{"compound": "Si3C", "space_group": "P3m1", "system": "at p = 4.5 GPa", "method": "GGA-PBEsol", "change in volume [%]": -4.561}
{"compound": "InScN2", "space_group": "P3m1", "method": "PET-MAD-S 1.6 (machine-learned potential)", "bulk modulus [GPa]": 132}